First-principles data

Calculations on TlGeSbCl6 (P312) with PET-OMat-S (machine-learned potential) yield an E$_{form}$ of -1.1 eV/atom.
With HSE06, we obtain for ordered Hf$_{0.5}$Zr$_{1.5}$P (I4mm) (remark: doubtful: it includes the strain energy of another functional's geometry) an E$_{form}$ of -1.1 eV/atom.
Calculations on Sr3SSe2 (P-3m1) (+0.5% uniaxial strain along [1-100]) with r2SCAN yield a calculated bandgap energy of 2.7 eV.
With HSE06, we obtain for Sc$_{3}$Pb intermetallic (P6$_{3}$/mmc) (remark: doubtful: the k-mesh, or the interpolation on it, may be too coarse) a density of electronic states g(E) within roughly 0.2 eV on either side of the Fermi level of 1.176 states/eV per atom.